Computed values

La2Rh2Au (Cmmm) / r²SCAN+SOC / calculated band gap: 0.00 eV
In3GaTe2Se2 (Pm) / B3LYP / calculated band gap: 1.16 eV
Nb3Au (P4/mmm), (110) face, 11.9 Å film / HSE06 / calculated band gap: 0.00 eV; vs experimental value: bulk Nb3Au (A15, Pm-3n): band gap 0 eV (a metal, no gap)
SrPdCuGe2 (I-4m2) / HSE12 / calculated band gap: 0.00 eV